SnAl2Ga2O8 (No. 12), +2% biaxial strain in the (100) plane
functional: DFT-r2SCAN
longest distance from Ga to its first shell of neighbours: 2.099 Å
strain normal to the (100) plane: -2.262 %

Al2Ga2SbAs3 (No. 8), +1.5% biaxial strain in the (010) plane
functional: DFT-PBE
longest distance from Ga to its first shell of neighbours: 2.670 Å
strain normal to the (010) plane: -0.754 %

Al3GaN4 (No. 8), +0.5% biaxial strain in the (001) plane
functional: DFT-PBEsol
longest distance from Ga to its first shell of neighbours: 1.957 Å
strain normal to the (001) plane: -0.357 %

GaCuO2 (No. 36)
functional: rev-vdW-DF2
longest distance from Ga to its first shell of neighbours: 1.992 Å

Ga4Na9 (No. 63), +2% biaxial strain in the (001) plane
functional: DFT-r2SCAN
longest distance from Ga to its first shell of neighbours: 2.467 Å
strain normal to the (001) plane: -0.261 %

AlGa5N6 (No. 8), at 5 GPa
functional: DFT-PBE
longest distance from Ga to its first shell of neighbours: 1.971 Å
change in volume: -2.660 %

GaIn2Te2Se (No. 71)
functional: DFT-r2SCAN
longest distance from Ga to its first shell of neighbours: 3.054 Å

Ga3PAs2 (Cm), +2.4% uniaxial strain along [001]
functional: DFT-PBE
longest distance from Ga to its first shell of neighbours: 2.518 Å
mean transverse strain: -0.591 %

Ga7P6As (No. 44)
functional: DFT-PBE
longest distance from Ga to its first shell of neighbours: 2.470 Å

GaScGeSiO7 (No. 1)
functional: DFT-r2SCAN
longest distance from Ga to its first shell of neighbours: 2.020 Å

AlGaN2 (No. 6), +2.4% biaxial strain in the (010) plane
functional: DFT-PBEsol
longest distance from Ga to its first shell of neighbours: 1.993 Å
strain normal to the (010) plane: -1.330 %

In3GaAlSb5 (Cm), +1.5% uniaxial strain along [100]
functional: DFT-PBE
longest distance from Ga to its first shell of neighbours: 2.736 Å
mean transverse strain: -0.323 %

GaAlCu2Co2As2 (No. 6), +1.2% biaxial strain in the (100) plane
functional: DFT-PBE
longest distance from Ga to its first shell of neighbours: 2.891 Å
strain normal to the (100) plane: -1.423 %

Ga4P3N (Cm), -1.2% biaxial strain in the (010) plane
functional: DFT-PBE
longest distance from Ga to its first shell of neighbours: 2.408 Å
strain normal to the (010) plane: 0.720 %

Ga4SbP3As2 (Cm), +1% biaxial strain in the (001) plane
functional: DFT-PBEsol
longest distance from Ga to its first shell of neighbours: 2.489 Å
strain normal to the (001) plane: -0.930 %

AlGaYN3 (No. 8), +1.5% uniaxial strain along [100]
functional: DFT-PBE
longest distance from Ga to its first shell of neighbours: 2.007 Å
mean transverse strain: -0.512 %

beta-Ga2O3 (No. 12), +1% biaxial strain in the (001) plane
functional: DFT-PBE
longest distance from Ga to its first shell of neighbours: 2.124 Å
strain normal to the (001) plane: -0.565 %

InGaAl2O6 (Cm), -1% biaxial strain in the (010) plane
functional: DFT-PBEsol
longest distance from Ga to its first shell of neighbours: 2.101 Å
strain normal to the (010) plane: 0.641 %

Ga2PAs (No. 8), -1.6% uniaxial strain along [001]
functional: DFT-PBEsol
longest distance from Ga to its first shell of neighbours: 2.444 Å
mean transverse strain: 0.448 %

GaIn4Sb5 (No. 44), -2.4% uniaxial strain along [001]
functional: DFT-r2SCAN
longest distance from Ga to its first shell of neighbours: 2.714 Å
mean transverse strain: 0.852 %

Ga3InSb4 (No. 25)
functional: DFT-PBE
longest distance from Ga to its first shell of neighbours: 2.710 Å

Ga3InN2As2 (No. 6), +2.25% biaxial strain in the (001) plane
functional: DFT-PBEsol
longest distance from Ga to its first shell of neighbours: 2.082 Å
strain normal to the (001) plane: -1.799 %

AlGa6As6Sb (No. 8), +0.8% biaxial strain in the (001) plane
functional: DFT-PBEsol
longest distance from Ga to its first shell of neighbours: 2.626 Å
strain normal to the (001) plane: -0.610 %

TaGaO4 (No. 36)
functional: DFT-PBE
longest distance from Ga to its first shell of neighbours: 2.072 Å